cubic BaZrO3 (Pm-3m), V substituting for Zr, 1 in 8 by HSE06 -> calculated gap between filled and empty levels 2.910 eV, net spin moment of the cell 1 μB, largest spin moment on one atom 0.975 μB
W2S3Se (P3m1), vanadium substitutional on W (next to 6 S), 25% V substitution by PBE+D3(BJ) (remark: doubtful: the moment doesn't fit the electron count, so bands are partly filled on this k-mesh) -> calculated gap between filled and empty levels 0.000 eV
ZrTiS2Se2 (P3m1), I substitutional on Se (I_{Se}) (next to 3 Zr), -3% biaxial strain in the (0001) plane, 1/8 doping by PBE -> calculated gap between filled and empty levels 0.000 eV
GeC7 (P-43m), neutral H interstitial (H_{i}), supercell size: 64 atoms by r2SCAN -> calculated gap between filled and empty levels 1.215 eV
InSb (P3m1), Sn substitutional on In (Sn_{In}), on 1 of 18 sublattice sites by PBEsol -> calculated gap between filled and empty levels 0.000 eV
In2PAs (P213), Te substitutional on P (Te_{P}), 25% Te substitution by r2SCAN -> calculated gap between filled and empty levels 0.000 eV
Lu2TaNbO8 (P2), N substituting for O (site 1 of 4), 1 in 16 by HSE06 -> calculated gap between filled and empty levels 2.321 eV, net spin moment of the cell 1 μB, largest spin moment on one atom 0.552 μB
InGa4AlSb6 (P3m1), Cd substitutional on Ga (Cd_{Ga}) (site 4 of 4), on 1 of 12 sublattice sites by PBE -> calculated gap between filled and empty levels 0.000 eV
WMo3S6Se2 (Cm), neutral S vacancy (site 5 of 6), 24-atom cell by r2SCAN -> calculated gap between filled and empty levels 0.186 eV
SiGe (Cm), Bi substituting for Ge (site 3 of 6), 1 in 18 by r2SCAN -> calculated gap between filled and empty levels 0.000 eV
SnSi5C6 (P3m1), neutral C self-interstitial (C_{i}), supercell size: 36 atoms by PBE -> calculated gap between filled and empty levels 0.102 eV
BiSbSeTe2 (R3m), Sn substitutional on Sb (Sn_{Sb}), 25% Sn substitution by PBE+D3(BJ) -> calculated gap between filled and empty levels 0.000 eV
WMoS2Te2 (P-6m2), under -1.6% of biaxial strain in the (0001) plane (on the ordered crystal's own axes) by HSEsol -> calculated gap between filled and empty levels 0.000 eV
SnSi2CGe2 (P3m1) by HSE06 -> calculated gap between filled and empty levels 0.134 eV
Ga4PN3 (P-43m) by PBEsol -> calculated gap between filled and empty levels 0.000 eV
In2AlN3 (P3m1), Ge substitutional on Al (Ge_{Al}), on 1 of 4 sublattice sites by PBE -> calculated gap between filled and empty levels 0.000 eV
Si4Ge3Sn (Pm), Bi substitutional on Ge (Bi_{Ge}) (next to 2 Ge and 2 Si), 16.7% Bi substitution by LDA -> calculated gap between filled and empty levels 0.000 eV
MoSSe (P-6m2), N substitutional on S (N_{S}), 12.5% N substitution by PBE -> calculated gap between filled and empty levels 0.000 eV
2H-WSSe (P63mc), Cl substituting for Se, 1 in 8 by GFN1-xTB (tight binding) -> calculated gap between filled and empty levels 0.000 eV
GeSb2S2Te2 (R3m), Cu substituting for Ge, 1 in 4 by PBEsol -> calculated gap between filled and empty levels 0.000 eV
ScCu2InO4 (P-3m1), Zn substituting for Cu, 25% Zn by revPBE -> calculated gap between filled and empty levels 0.000 eV
tungstenite (WS2) (P63/mmc), neutral missing S atom (v_{S}), (0001)-oriented, in-plane biaxial strain of +2.4%, supercell size 24 atoms by PBE -> calculated gap between filled and empty levels 0.197 eV
Na3Li3Bi2 (P-6m2), Te substituting for Bi (next to 2 Li and 9 Na), 1 in 6 by PBE -> calculated gap between filled and empty levels 0.000 eV
wurtzite GaAs, Pb substitutional on Ga (Pb_{Ga}), on 1 of 24 sublattice sites by PBEsol -> calculated gap between filled and empty levels 0.000 eV